nickel vanadium oxide (NiV2O6) (Amm2), N_O defect (2-fold site), dopant: N, 16.7% by LDA+U → net spin magnetization integrated over the cell 3 Bohr magnetons, largest local spin magnetic moment μ_spin 1.742 Bohr magnetons
intermetallic Ru6NiAl7 (R-3), In_Al defect (next to 2 Ni and 6 Ru), 1 out of 14 by LAK → DOS near EF (about ±0.4 eV) 0.634 states/eV per atom
Ba2Sc2CuAgSe6 (Pm) by HSE06 → density 5.457 g/cm^3, average nearest-neighbor distance 2.721 Å, cell length a 8.437 Å, unit-cell edge length b 4.094 Å, lattice constant c 9.303 Å, conventional unit cell angle β 107.0 °
erbium titanium silicide (ErTiSi) (P4/nmm), (100) surface, 4.0 Å thick film by PBEsol → average nearest-neighbor distance 2.638 Å, slab thickness between the outermost nuclei 2.240 Å, minimum atomic pair distance r_min 2.543 Å
Fe3PtNi3 (I4mm), (100) surface, 6.4 Å film by HSE06 → calculated band gap Eg 0.00 eV
Ag3PTe4 (Pmn21), (110) surface, 11.3 Å thick film by HSE06 → E_vac − E_CBM 4.00 eV
intermetallic LaSc5Al4 (P4/mmm), (101) surface, 13.2 Å thick film by vdW-DF3-opt2 → vacuum work function 3.75 eV
intermetallic Fe13Co2Ir (P4/mmm) by PBEsol → E_f -0.01 eV atom⁻¹
manganese cobalt antimonide (Mn2CoSb) (F-43m), (110) surface, 4.2 Å thick film by PBEsol+SOC → vacuum work function 4.35 eV
Ti2NbSi3C6 (P3m1), neutral V_Si defect (site 2 of 3), calculated in a cell of 48 atoms by r2SCAN+SOC → DOS near EF (about ±0.4 eV) 0.125 states/eV per atom
intermetallic AuCu5Sn4Bi2 (P3m1), Sb_Bi defect (next to 6 Cu), 1 out of 6 by PBEsol → substitution energy -0.29 eV
intermetallic Ti2NiAu (P4mm), Pd_Ni defect, 1 out of 8 by HSEsol → DOS near EF (about ±0.4 eV) 0.494 states/eV per atom
silver selenide (Ag2Se) (Pnma), (010) surface, 4.8 Å thick film by r2SCAN → E_vac − E_CBM 3.56 eV
intermetallic Zr6FeGaSn (P-6) by r2SCAN → density 7.088 g/cm^3, average nearest-neighbor distance 2.763 Å, cell length a 7.946 Å, lattice constant c 3.392 Å, average distance d_avg from Ga to the 11 nearest atoms 3.027 Å, average distance d_avg from Sn to the 11 nearest atoms 3.115 Å
K2Cd2STe2 (C2/m) by SevenNet-l3i5 (machine-learned potential) → bulk modulus 16 GPa
KMnSbI6 (P312) by r2SCAN → E_f -0.97 eV atom⁻¹